Calculated properties

| crystal | space group | case | theory | remark | result |
|---|---|---|---|---|---|
| K2V3Te6 | C2/m, No. 12 | - | r2SCAN+rVV10 | - | computed band gap 0.00 eV |
| RbBS2 | R-3c, No. 167 | - | r2SCAN+rVV10 | - | density 2.51 g/cm³; energy above competing phases -39 meV/atom; cohesive energy 4.34 eV/atom |
| Sr2OTe | P4/nmm | (001) surface | r²SCAN | - | surface energy 0.15 J/m² |
| Ta2NbRe | Fm-3m | (110) surface | r²SCAN | - | surface energy 2.80 J/m² |
| Rb3Hg4Bi2 | C2/m, No. 12 | - | r2SCAN+rVV10 | - | formation energy -0.35 eV per atom |
| Sr2NdSmMn4O12 | Cm, No. 8 | - | PBEsol+DMFT at 600 K | 4f levels left out; 4f moments left out | magnetic ions' share of the states at the poorer edge of the gap by DMFT, taken as 0 if there is no gap or a wide band sets it 0.00 %; mean lasting moment of the Mn atoms by DMFT 3.39 μB |
| Fe21O23 | P1, No. 1 | - | r2SCAN+U | - | volume 10.4 Å³ per atom |
| Ca5Se4S | Immm, No. 71 | - | derived from diffusion Monte Carlo on cohesion (with LDA's fixed nodes) and from the RPA on formation and cohesion (on r2SCAN's orbitals) | - | shortfall of the RPA's cohesive energy 0.23 eV per atom |